Q: What does ωB97X-D3(BJ) give for the gas-phase ligand exchange WHCl5 + BH3 → WH2Cl4 + BH2Cl?
A: The length of the newly formed W–H bond in the first product is 1.66 Å, the Mayer bond order between the newly bonded W and H atoms in the first product is 0.90 and the Hirshfeld stockholder charge on the first product's tungsten atom is 0.48 e.